{"compound": "CaSc4Cu5", "space_group": "P4/mmm", "method": "r2SCAN", "plasma frequency [eV]": 4.43, "rms Fermi velocity [×10⁵ m/s]": 4.68, "resistivity times mean free path [×10⁻¹⁶ Ω m²]": 12.2, "lowest plasma frequency [eV]": 3.06, "highest plasma frequency [eV]": 4.97, "resistivity times mean free path along best axis [×10⁻¹⁶ Ω m²]": 10.0}
{"compound": "Hf4ZnGeC2", "space_group": "#187", "method": "r2SCAN", "plasma frequency [eV]": 3.71, "rms Fermi velocity [×10⁵ m/s]": 4.63, "resistivity times mean free path [×10⁻¹⁶ Ω m²]": 18.8, "lowest plasma frequency [eV]": 1.31, "highest plasma frequency [eV]": 4.45, "resistivity times mean free path along best axis [×10⁻¹⁶ Ω m²]": 13.5}
{"compound": "Y4Bi2Sb", "space_group": "I-42d", "method": "r2SCAN+rVV10", "plasma frequency [eV]": 1.08, "rms Fermi velocity [×10⁵ m/s]": 1.76, "resistivity times mean free path [×10⁻¹⁶ Ω m²]": 82.8, "lowest plasma frequency [eV]": 1.04, "highest plasma frequency [eV]": 1.10, "resistivity times mean free path along best axis [×10⁻¹⁶ Ω m²]": 81.9}
{"compound": "Ba3Ga4Sn7", "space_group": "C2/m", "method": "r2SCAN", "plasma frequency [eV]": 3.69, "rms Fermi velocity [×10⁵ m/s]": 6.71, "resistivity times mean free path [×10⁻¹⁶ Ω m²]": 26.9, "lowest plasma frequency [eV]": 1.95, "highest plasma frequency [eV]": 4.53, "resistivity times mean free path along best axis [×10⁻¹⁶ Ω m²]": 19.5}
{"compound": "MgNi2Al2", "space_group": "P4/mbm", "method": "r2SCAN", "plasma frequency [eV]": 4.91, "rms Fermi velocity [×10⁵ m/s]": 6.26, "resistivity times mean free path [×10⁻¹⁶ Ω m²]": 13.7, "lowest plasma frequency [eV]": 4.87, "highest plasma frequency [eV]": 4.99, "resistivity times mean free path along best axis [×10⁻¹⁶ Ω m²]": 11.6}
{"compound": "NiIr2InB", "space_group": "#123", "method": "r2SCAN", "plasma frequency [eV]": 2.24, "rms Fermi velocity [×10⁵ m/s]": 3.37, "resistivity times mean free path [×10⁻¹⁶ Ω m²]": 37.9, "lowest plasma frequency [eV]": 2.01, "highest plasma frequency [eV]": 2.64, "resistivity times mean free path along best axis [×10⁻¹⁶ Ω m²]": 25.6}
{"compound": "Gd6NiTe2", "space_group": "#189", "method": "r2SCAN+rVV10", "plasma frequency [eV]": 2.25, "rms Fermi velocity [×10⁵ m/s]": 2.86, "resistivity times mean free path [×10⁻¹⁶ Ω m²]": 30.8, "lowest plasma frequency [eV]": 1.12, "highest plasma frequency [eV]": 3.56, "resistivity times mean free path along best axis [×10⁻¹⁶ Ω m²]": 13.1}
{"compound": "Rh7In3", "space_group": "C2/m", "method": "r2SCAN", "plasma frequency [eV]": 3.31, "rms Fermi velocity [×10⁵ m/s]": 2.57, "resistivity times mean free path [×10⁻¹⁶ Ω m²]": 12.8, "lowest plasma frequency [eV]": 2.70, "highest plasma frequency [eV]": 3.79, "resistivity times mean free path along best axis [×10⁻¹⁶ Ω m²]": 10.8}
{"compound": "MgNi2In2", "space_group": "#11", "method": "r2SCAN", "plasma frequency [eV]": 4.59, "rms Fermi velocity [×10⁵ m/s]": 5.04, "resistivity times mean free path [×10⁻¹⁶ Ω m²]": 12.4, "lowest plasma frequency [eV]": 3.93, "highest plasma frequency [eV]": 4.93, "resistivity times mean free path along best axis [×10⁻¹⁶ Ω m²]": 10.7}
{"compound": "Sc3Ru4Al", "space_group": "#47", "method": "r2SCAN", "plasma frequency [eV]": 5.17, "rms Fermi velocity [×10⁵ m/s]": 4.39, "resistivity times mean free path [×10⁻¹⁶ Ω m²]": 9.14, "lowest plasma frequency [eV]": 4.34, "highest plasma frequency [eV]": 6.29, "resistivity times mean free path along best axis [×10⁻¹⁶ Ω m²]": 7.11}
{"compound": "CaNb3S6", "space_group": "#182", "method": "r2SCAN", "plasma frequency [eV]": 2.11, "rms Fermi velocity [×10⁵ m/s]": 3.01, "resistivity times mean free path [×10⁻¹⁶ Ω m²]": 34.6, "lowest plasma frequency [eV]": 0.89, "highest plasma frequency [eV]": 2.50, "resistivity times mean free path along best axis [×10⁻¹⁶ Ω m²]": 25.2}
{"compound": "Y2InSn", "space_group": "P21/m", "method": "r2SCAN", "plasma frequency [eV]": 3.26, "rms Fermi velocity [×10⁵ m/s]": 4.03, "resistivity times mean free path [×10⁻¹⁶ Ω m²]": 19.7, "lowest plasma frequency [eV]": 2.08, "highest plasma frequency [eV]": 4.51, "resistivity times mean free path along best axis [×10⁻¹⁶ Ω m²]": 10.3}